Calculated properties

Formula	Space group	Method	Remark	Result
Ag2BeSe4Si	I-4	DFT-PBEsol	-	C33 75.80 GPa; C44 21.17 GPa; ν_VRH 0.362; longitudinal wave speed cL in a polycrystal 4.134 km s⁻¹; speed of sound (shear waves, polycrystal) 1.923 km s⁻¹; Debye temperature from elastic constants 230.9 K
Lu4O2S2Te3	C2	DFT-HSE06	doubtful: it includes the strain energy of another functional's geometry	energy relative to the composition-weighted average of Lu4Te3S4 and Lu4Te3O4 in their C2/m forms 110.1 meV atom⁻¹